Simulation summary

| Compound | Symmetry | Method | Result |
|---|---|---|---|
| CuCl4 | P-1, #2 | r2SCAN+rVV10 | magnetic moment 0.0 μB per atom |
| TlAu3Se2 | P-3m1, #164 | vdW-DF-cx | calculated band gap 0.6 eV |
| AcIrSi3 | I4mm, #107 | r2SCAN meta-GGA | magnetic moment 0.0 μB per atom |
| K2AgCuSe2 | P-4m2, #115 | r2SCAN meta-GGA | volume 25 Å³ per atom |